Calculated properties

Task: estimate the HISS result for YPd2Al3 (P6/mmm, hexagonal).
Answer: calculated band gap 0.00 eV